PBEsol predicts that Ag3CuNi2Sn2 (space group Amm2) has an energy of formation of 0.04 eV per atom.

LDA gives Ge$_{2}$ZrSnO$_{6}$ (space group R3m) (+2% biaxial strain in the (10-10) plane) (remark: doubtful) a hole mass (harmonic mean over directions) of 1.940 m_e.